{"compound": "TaIrO4", "space_group": "P21/c", "method": "DFT-PBEsol", "calculated smallest valence-to-conduction band gap at the same k-point [eV]": 0.772}
{"compound": "AlNbO4", "space_group": "Cmmm", "system": "+3% uniaxial strain along [001]", "method": "GW (G0W0@PBE)", "calculated smallest valence-to-conduction band gap at the same k-point [eV]": 3.164}
{"compound": "Li2TaNbO6", "space_group": "P4/m", "method": "GW (G0W0@PBEsol)", "calculated smallest valence-to-conduction band gap at the same k-point [eV]": 3.548}
{"compound": "ordered W0.5Mo0.5O2", "system": "two-dimensional crystal", "method": "PBE0@PBE", "calculated smallest valence-to-conduction band gap at the same k-point [eV]": 3.246}